Formula	Case	Theory	Remark	Result
CF3C(O)2CHC(CF3)O adsorbed on Ir(100)	-	rev-vdW-DF2	this method missed its lab check	formation energy ΔE_f with respect to gaseous H2O, CH4, HF and H2 8.73 eV
NH2 adsorbate on Ru(0001) predosed with 1.3 hfac per square nanometre	1.59 nm² cell, hfac: hexafluoroacetylacetonate	r2SCAN+rVV10//rev-vdW-DF2	the same calculation in rev-vdW-DF2 missed its lab check on clean surfaces	formation energy with NH3(g) and H2(g) as reference states -0.86 eV
an Al vacancy near the interface of pseudomorphic Al0.5Ga0.5N on GaN(0001)	1.0 Å into the Al0.5Ga0.5N from interface 2, the N face, (000-1), of GaN against Al0.5Ga0.5N, at a site bonded to 4 N, Fermi level at the VBM of GaN, against fcc Al	HSE06	one site in one model; a broken-symmetry spin state; a hybrid's energy for a metal is a doubtful reference; not checked against measurements	formation energy of the defect with charge q = +1 9.08 eV
SiClCH3 on the Mo/Si-terminated (110) surface of tetragonal MoSi2	-	r2SCAN+rVV10//rev-vdW-DF2	the same calculation in rev-vdW-DF2 missed its lab check	formation energy ΔE_f with respect to gaseous CH4, SiH4, HCl and H2 -1.76 eV
CH3C* on Rh(100)	-	optB88-vdW//rev-vdW-DF2	the same calculation in rev-vdW-DF2 missed its lab check	formation energy with CH4(g) and H2(g) as reference states 0.83 eV
tmm adsorbed on Al/Ru-terminated RuAl(110)	tmm: trimethylenemethane	r2SCAN+rVV10//rev-vdW-DF2	the same calculation in rev-vdW-DF2 missed its lab check; the slab's lower magnetic state isn't used	formation energy with CH4(g) and H2(g) as reference states 3.02 eV
Ti_Si defect near the polar-face SiO2/4H-SiC interface	1.3 Å into the 4H-SiC from interface 2, the C face, (000-1), of 4H-SiC against SiO2, at a site bonded to 4 C, Fermi level at the VBM of 4H-SiC, against hcp Ti and Si	r²SCAN	one site in one model; includes a wider rearrangement of the stack; not checked against measurements	formation energy of the defect with charge q = +2 2.41 eV
COOH on Mo(110) with 1.7 preadsorbed C6H6 per nm²	periodic surface cell of 1.75 square nanometres	optB88-vdW//rev-vdW-DF2	the same calculation in rev-vdW-DF2 missed its lab check on clean surfaces	formation energy E_f with respect to gaseous H2O, CH4 and H2 0.43 eV
CH3CH(CH3)N adsorbed on the (10-11) facet of Ni2Al3 with Al as the terminating layer	-	rev-vdW-DF2	this method missed its lab check	formation energy E_f with respect to gaseous CH4, NH3 and H2 0.61 eV
CH/IrSi(011) (b < a < c setting, Si-terminated) with 7.6 Si/nm² preadsorbed	periodic surface cell of 1.57 square nanometres	rev-vdW-DF2	this method missed its lab check on clean surfaces	formation energy with CH4(g) and H2(g) as reference states -0.09 eV; ΔE_ads relative to the clean surface (positive = weaker adsorption) -1.92 eV
F_O in amorphous In-Ga oxide (In:Ga = 1:5)	mean over sites, E_F = E_c, versus ½F2 and ½O2	HISS	a learned potential made the glass; not checked against measurements	formation energy at charge +1 0.15 eV
SiH3 adsorbate on the Co/Si-terminated CoSi(100) slab with a pre-existing Si adlayer of 13.7 atoms nm⁻²	periodic surface cell of 1.17 square nanometres	RPBE//rev-vdW-DF2	the same calculation in rev-vdW-DF2 missed its lab check on clean surfaces	formation energy with SiH4(g) and H2(g) as reference states -0.59 eV; ΔE_ads relative to the clean surface (positive = weaker adsorption) 0.06 eV
interstitial oxygen close to the interface of o-Hf0.5Zr0.5O2(100) with amorphous SiO2	0.4 Å into the orthorhombic Hf0.5Zr0.5O2 from interface 2, bonded to 1 Hf + 1 Si + 1 Zr at charge +2, bonded to 1 Hf + 1 Si + 1 Zr at charge -2, Fermi level at the VBM of orthorhombic Hf0.5Zr0.5O2, against O2 molecules	HSE06	one site in one model; the defect moves or rebonds away from this site; not checked against measurements	formation energy of the defect with charge q = +1 -0.93 eV; formation energy of the defect with charge q = 0 0.55 eV; formation energy of the defect with charge q = -1 3.92 eV; formation energy of the defect with charge q = -2 5.39 eV
O vacancy holding one H in amorphous In-Sc oxide (In:Sc = 5:1)	mean over sites, E_F = E_c, versus ½O2 and ½H2	HSE06 (relaxed in HSE06)	a learned potential made the glass; not checked against measurements	formation energy at charge +1 3.21 eV
O interstitial near the Al2O3/Al0.25Ga0.75N(0001) interface	0.9 Å into the amorphous Al2O3 from interface 1, the Ga face, (0001), of Al0.25Ga0.75N against Al2O3, bonded to 3 Al at charge +1, bonded to 3 Al at charge -2, Fermi level at the VBM of Al0.25Ga0.75N, against O2 molecules	HSE06	one site in one model; not checked against measurements	formation energy of the defect with charge q = -1 2.79 eV; formation energy of the defect with charge q = -2 4.25 eV
SiCl on Ru/Si-terminated CsCl-type RuSi(110) precovered with 6.2 P atoms per square nanometre	periodic surface cell of 0.97 square nanometres	optB88-vdW//rev-vdW-DF2	the same calculation in rev-vdW-DF2 missed its lab check on clean surfaces	formation energy E_f with respect to gaseous SiH4, HCl and H2 -1.04 eV; ΔE_ads relative to the clean surface (positive = weaker adsorption) 0.41 eV
missing O atom near the interface of SiO2 on a relaxed Si0.75Ge0.25(001) substrate	3.1 Å inside amorphous SiO2 from interface 1, site coordinated by 2 Si, Fermi level at the valence band maximum of Si0.75Ge0.25, relative to O2 molecules	r²SCAN	one site in one model; not converged with the cell's size; not checked against measurements	formation energy of the defect with charge q = +2 9.12 eV
V_O near the orthorhombic HfO2(100)/amorphous SiO2 interface	3.0 Å into the orthorhombic HfO2 from interface 1, at a site bonded to 4 Hf, Fermi level at the VBM of orthorhombic HfO2, against O2 molecules	HISS	one site in one model; not checked against measurements	formation energy of the defect with charge q = +2 -2.83 eV; formation energy of the defect with charge q = +1 1.92 eV; formation energy of the defect with charge q = 0 6.79 eV; formation energy of the defect with charge q = -1 13.03 eV; formation energy of the defect with charge q = -2 19.15 eV
substitutional aluminum (Al_Hf) near the interface in an amorphous HfO2-on-Al2O3 stack, both layers amorphous	5.5 Å into the amorphous HfO2 from interface 2, at a site bonded to 6 O, Fermi level at the VBM of amorphous HfO2, against fcc Al and hcp Hf	HISS	one site in one model; a hybrid's energy for a metal is a doubtful reference; not checked against measurements	formation energy of the defect with charge q = +1 2.67 eV; formation energy of the defect with charge q = 0 4.66 eV; formation energy of the defect with charge q = -1 5.88 eV
interstitial Zn near the a-SiO2/a-InGaZnO4 interface (model 2)	3.9 Å into the amorphous SiO2 from interface 2, bonded to 3 O at charge +2, unbonded at charge 0, Fermi level at the VBM of amorphous InGaZnO4, against hcp Zn	HISS	one site in one model; a hybrid's energy for a metal is a doubtful reference; not checked against measurements	formation energy of the defect with charge q = +1 -2.34 eV; formation energy of the defect with charge q = 0 1.74 eV
O interstitial in amorphous In-Ga-Zn-O (In:Ga:Zn = 4:1:1)	site hosting a peroxo group at defect charge 0, one O neighboring Zn at 2.01 Å and In at 2.21 and 2.65 Å, its partner In at 2.20 and 2.26 Å, Fermi level at the bottom of the conduction band, with respect to 1/2 O2	HISS	a learned potential made the glass; not checked against measurements, and a related check on crystals missed; one site in one model	formation energy at charge -2 -1.65 eV
Co(CH3N(CH2)CH2CH2N(CH3)CH3) adsorbed on Co/Si-terminated CoSi2(110)	-	rev-vdW-DF2	this method missed its lab check	ΔE_f [Co(s), CH4(g), NH3(g), H2(g) reference] 3.86 eV
O interstitial in amorphous In-Ga-Zn-O (In:Ga:Zn = 1:1:2)	at a site where it sits at charge 0 as a peroxide ion, one O bonded to Ga at 1.97 and 2.05 Å, the other O to Ga at 1.92 Å and Zn at 1.95 Å, E_F at the CBM, referenced to ½O2	HISS	a learned potential made the glass; not checked against measurements, and a related check on crystals missed; one site in one model; includes a lasting rearrangement of the glass	formation energy at charge -2 -1.76 eV